Simulation summary

crystal, system, theory, remark, "Cl interstitial/interstitialcy migration energy, [1̄01] direction [eV]", "Cl interstitial/interstitialcy migration energy, [12̄1] direction [eV]"
Cl diffusion along the coincidence interface of Ir(111) with N-terminated wurtzite AlN(000-1), "surface cell ratio 4:3, misorientation 30°, ε1 = 1% and ε2 = 1% in AlN", DFT-PBEsol, the same calculation in r2SCAN missed its lab check; an idealized interface, 1.50, 1.50